We ran optB88-vdW//rev-vdW-DF2 on the reaction cyclo[C(CH2CH3)CH(O)CHCHCHCH]* → PhEt* + O* on Ru(10-11) (PhEt: ethylbenzene) (remark: not checked against measurements) and found that its surface reaction energy ΔE, each adsorbate in its own cell is -1.20 eV.
We ran RPBE//rev-vdW-DF2 on AlHCl2(a) → AlCl2(a) + H(a) on the Mo(110) facet (remark: this method puts whole depositions too far uphill) and found that its surface reaction energy ΔE, each adsorbate in its own cell is -0.15 eV.